Simulation summary

PBE+D3(BJ) run on AlB2N2P in Cm finished: lattice parameter along the a axis = 10.82 Å, b = 2.903 Å, c lattice constant = 4.847 Å, density = 2.367 g cm⁻³, mean nearest-neighbor separation = 1.591 Å, angle between the a and c axes of the conventional cell = 97.52 deg
PBE run on Bi2Sc2Se3TeS2, 2D sheet (remark: doubtful) finished: conduction band minimum below the vacuum level = 4.91 eV
PBE run on Co-Cu-Al compound CoCuAl2 in P3m1 finished: electronic density of states near the Fermi level (within about 0.4 eV) = 0.585 states/eV per atom, degree of spin polarisation around EF = -30.47 %, maximum spin magnetic moment on a single atom = 1.737 μB
PET-OMAD-S (machine-learned potential) run on Zn6HgTe7 in R3m finished: C44 = 17.88 GPa, Poisson's ratio νH in the Hill approximation = 0.312, polycrystalline longitudinal sound velocity = 3.487 km/s, aggregate shear-wave velocity VS = 1.824 km/s, Debye temperature ΘD from the average sound velocity = 197.9 K
LDA run on hexagonal close-packed potassium (remark: doubtful: it includes the strain energy of another functional's geometry) finished: ΔE vs. BCC = -7.21 meV atom⁻¹
PBEsol run on Co4C2AsCl in P-6m2, at 8 GPa finished: electronic density of states near the Fermi level (within about 0.2 eV) = 0.443 states/eV per atom
PET-OMAD-S+D3(BJ) (machine-learned potential) run on Y8O8STe3 in P4/mmm, pressure: 4 GPa finished: cell volume per atom = 16.6 Å^3/atom
HSE06 run on Si3H, 2D sheet finished: conduction band minimum below the vacuum level = 3.52 eV